DFT results

Task: estimate the r2SCAN+rVV10 result for one Pt atom on a perfect, vacancy-free 1T-HfS$_{2}$ ML sheet (freestanding) (at the transition state for passing through).
Answer: distance from the sheet's mid-plane 0.00 Å, Bader charge of Pt -0.47 e, Hirshfeld moment of Pt 0.00 μB, net spin moment 0 μB, shortest Pt-S distance 2.34 Å and shortest Pt-Hf distance 2.49 Å

Q: What does r2SCAN+rVV10 give for free-standing monolayer h-BN with a four-atom hole (one N and its three neighbours) whose 6 rim atoms each carry one H, plus one adsorbed Ga atom (where it lands) (remark: this method missed its lab check)?
A: The distance from the sheet's mid-plane is 2.57 Å.

Task: estimate the r2SCAN+rVV10 result for Sc single atom on pristine 1H-phase MoTe$_{2}$ monolayer, free-standing (at its deepest site).
Answer: distance from the sheet's mid-plane 0.00 Å, Bader charge of Sc 1.47 e, Hirshfeld moment of Sc 0.19 μB, net spin moment 1 μB, shortest Sc-Mo distance 2.57 Å and shortest Sc-Te distance 2.68 Å

Q: What does r2SCAN+rVV10 give for one Ag atom on a perfect, vacancy-free 1T-HfSe$_{2}$ ML sheet (freestanding) (where it lands) (remark: this method missed its lab check)?
A: The distance from the sheet's mid-plane is 2.99 Å.

Q: What does r2SCAN+rVV10 give for Re single atom + V_Se(top) + V_Se(bottom), same column, in free-standing 1H-WSe$_{2}$ monolayer (at the transition state for passing through)?
A: The distance from the sheet's mid-plane is 0.10 Å, the Bader charge of Re is -0.37 e, the Hirshfeld moment of Re is 0.41 μB, the net spin moment is 1 μB, the shortest Re-W distance is 2.27 Å and the shortest Re-Se distance is 2.82 Å.

Q: What does r2SCAN+rVV10 give for one Cd atom on free-standing monolayer h-BN with a six-atom hole (one ring) whose 6 rim atoms each carry one H (at the transition state for passing through)?
A: The distance from the sheet's mid-plane is 0.28 Å, the Bader charge of Cd is 0.15 e, the Hirshfeld moment of Cd is 0.00 μB, the net spin moment is 0 μB, the shortest Cd-H distance is 2.21 Å and the deformation energy of the sheet is 0.99 eV.

Task: estimate the r2SCAN+rVV10 result for one Sc atom on free-standing monolayer h-BN with a four-atom hole (one N and its three neighbours) (at the transition state for passing through).
Answer: distance from the sheet's mid-plane 0.00 Å, Bader charge of Sc 2.02 e, Hirshfeld moment of Sc 0.01 μB, net spin moment 3 μB, shortest Sc-N distance 2.04 Å and shortest Sc-B distance 2.66 Å

Task: estimate the r2SCAN+rVV10 result for one Ni atom on a perfect, vacancy-free 1T-PtS$_{2}$ ML sheet (freestanding) (where it lands) (remark: this method missed its lab check).
Answer: distance from the sheet's mid-plane 2.40 Å

Task: estimate the r2SCAN+rVV10 result for isolated Zr atom on a suspended pristine GaS monolayer (at the transition state for passing through).
Answer: distance from the sheet's mid-plane 0.65 Å, Bader charge of Zr 1.57 e, Hirshfeld moment of Zr 0.00 μB, net spin moment 0 μB, shortest Zr-Ga distance 2.51 Å and shortest Zr-S distance 2.58 Å

Task: estimate the r2SCAN+rVV10 result for Co single atom on defective free-standing 1H-WS$_{2}$ monolayer with one missing W atom (where it lands) (remark: this method missed its lab check).
Answer: distance from the sheet's mid-plane 0.00 Å

Task: estimate the r2SCAN+rVV10 result for an isolated Ne atom on a suspended pristine bilayer of hexagonal SiO$_{2}$ (in its physisorption well).
Answer: distance from the sheet's mid-plane 3.81 Å, Bader charge of Ne -0.01 e, shortest distance from the guest Ne to the sheet's O 3.09 Å, largest displacement of an atom of the sheet 0.01 Å and net spin moment 0.00 μB

Q: What does r2SCAN+rVV10 give for one vanadium atom on a suspended hexagonal BN single layer with one boron monovacancy (at the transition state for passing through)?
A: The distance from the sheet's mid-plane is 0.06 Å, the Bader charge of V is 1.58 e, the Hirshfeld moment of V is 1.78 μB, the net spin moment is 2 μB, the shortest V-N distance is 1.79 Å and the shortest V-B distance is 2.52 Å.

Q: What does r2SCAN+rVV10 give for one Sb atom on free-standing monolayer h-BN with a four-atom hole (one N and its three neighbours) whose 6 rim atoms are replaced by O (where it lands) (remark: this method missed its lab check)?
A: The distance from the sheet's mid-plane is 2.68 Å.

Task: estimate the r2SCAN+rVV10 result for one W atom on free-standing pristine graphene sheet under 6% biaxial tension (where it lands) (remark: this method missed its lab check).
Answer: distance from the sheet's mid-plane 1.05 Å

Task: estimate the r2SCAN+rVV10 result for one Ti atom on a perfect, vacancy-free 1T-PtSe$_{2}$ ML sheet (freestanding) (where it lands) (remark: this method missed its lab check).
Answer: distance from the sheet's mid-plane 1.15 Å

Task: estimate the r2SCAN+rVV10 result for single Na atom on free-standing ML 1H-WSe$_{2}$ with a pair of nearest-neighbour vacant Se columns (where it lands) (remark: this method missed its lab check).
Answer: distance from the sheet's mid-plane 2.83 Å